HSE06 ΔSCF run on layer of (100)-oriented o-Hf0.5Zr0.5O2 with an amorphous SiO2 underlayer, Zr atom (bonded to 7 O at 2.02 to 2.31 Å; 2.2 Å from the defect's centre; 6.3 Å into the orthorhombic Hf0.5Zr0.5O2 from the interface) at an O vacancy (charge +2; 5.7 Å into the orthorhombic Hf0.5Zr0.5O2 from the interface) in a stack (remark: atoms' shifts narrowly missed their lab check; one small model of the interface; the alloy is an ordered stand-in; atoms move off their sites; the defect has rebonded away from its first site) finished: core-level Zr 3d binding-energy shift (relative to the mean line inside the orthorhombic Hf0.5Zr0.5O2 without the defect) = 0.47 eV
PBEsol ΔSCF on r2SCAN geometries run on metal-insulator-metal stack of monoclinic (010) ZrO2 with (001) TiN electrodes and an additional oxygen dose of 5.5 × 10¹⁴ atoms/cm², Zr atom (bonded to 7 O at 2.12 to 2.38 Å; 3.3 Å into the monoclinic ZrO2(010) from the electrode's outer plane) in a stack (remark: atoms' shifts narrowly missed their lab check; one small model of the interface; a final state screened by an electron from the metal, up to 1 eV under the poorly screened one; the shift's zero is unsure by a few tenths of an eV) finished: core-level Zr 3d binding-energy shift (relative to the mean line 3 to 5.5 Å from the metal in the monoclinic ZrO2(010)) = 0.07 eV, initial-state part of the Zr 3d shift (relative to the mean line 3 to 5.5 Å from the metal in the monoclinic ZrO2(010)) = 0.30 eV, final-state (screening) part of the Zr 3d shift (relative to the mean line 3 to 5.5 Å from the metal in the monoclinic ZrO2(010)) = -0.23 eV